## CdCsSbTe2S (No. 36)
r2SCAN with spin-orbit coupling results
VBM spin splitting (r2SCAN): 34 meV
CBM spin splitting (r2SCAN): 7 meV
Rashba coupling strength αR at the bottom of the conduction band in r2SCAN: 0.16 eV Å
fraction of the CBM spin texture along a single axis (r2SCAN): 97 %
overall single-axis fraction of the CBM spin texture (r2SCAN): 96 %

## SnZnCs2 (No. 63)
r2SCAN with spin-orbit coupling results
VBM spin splitting (r2SCAN): 0.000 meV
valence-band-edge Rashba constant calculated with r²SCAN: 0.00 eV Å
CBM spin splitting (r2SCAN): 0.000 meV
Rashba coupling strength αR at the bottom of the conduction band in r2SCAN: 0.00 eV Å
valley splitting energy at the top of the valence band with the r2SCAN meta-GGA: 0.000 meV

## SnAuRb2 (No. 115)
r2SCAN with spin-orbit coupling results
VBM spin splitting (r2SCAN): 0.000 meV
valence-band-edge Rashba constant calculated with r²SCAN: 0.00 eV Å
CBM spin splitting (r2SCAN): 8 meV
Rashba coupling strength αR at the bottom of the conduction band in r2SCAN: 0.28 eV Å
fraction of the CBM spin texture along a single axis (r2SCAN): 50 %